Calculated properties

Q: What does G0W0@ωB97X-D3(BJ)//ωB97X-D3(BJ) give for gaseous MeCN (name: acetonitrile) (remark: not checked against measurements)?
A: The binding energy of occupied level 5 counted down from the HOMO, degenerate levels counted once is 25.2 eV and the binding energy of occupied level 6 counted down from the HOMO, degenerate levels counted once is 28.4 eV.